| Compound | Case | Theory | Remark | C_Q(¹⁷O) [MHz] |
|---|---|---|---|---|
| a-InGaZnO<sub>4</sub> at a low density of 5.24 g/cm³ | O atom (bonded to 1 In, 1 Ga and 1 Zn at 1.85 to 2.12 Å), defect-free, quenched sample 5 | r²SCAN with semicore states | such values missed their lab check; a learned potential made the glass | 5.48 |